Calculated properties

[HSE] Hf4Ti11WO32 (P1, triclinic) (remark: the magnetic order is undecided): magnetic moment per atom = 0.0 μB/atom
[r2SCAN+U] K6Fe6SnSi17O48 (P1, triclinic): magnetic moment per atom = 0.0 μB/atom